formula & case & method & remark & solution energy at the most stable site (relative to the free gas, negative if bound, median of 5 cells) [eV] \\
\hline
La2Si2O7 with an amorphous structure & one Ar atom & PBE0-D3(BJ) on r²SCAN+rVV10 geometries & not checked against measurements; a learned potential made the glass & 0.48 \\